HSE06 predicts that Ag2AlBSe4 (I-4) has a volume of 21.9 Å³ per atom.